Formula; Functional; Remark; Result
non-crystalline 33.3Lu2O3·41.3HfO2·25.3ZrO2; r²SCAN+rVV10; a learned potential made the glass; "mass density ρm 8.652 g/cm3; Young's modulus 134 GPa; average cation coordination number 6.23; average bond distance 2.178 Å; per-atom formation energy -3.75 eV/atom"
non-crystalline Ge27Si42Te5Se26; r²SCAN; a learned potential made the glass; dielectric constant κ (static) 14.9
non-crystalline 27.2Ta2O5·52.9HfO2·19.9Sc2O3; r²SCAN; a learned potential made the glass; dielectric constant κ (static) 18.7
amorphous Zn71In29 oxide; r²SCAN+rVV10; a learned potential made the glass; "mass density ρm 6.103 g/cm3; Young's modulus 101 GPa; average cation coordination number 4.53; average bond distance 2.046 Å; per-atom formation energy -1.61 eV/atom"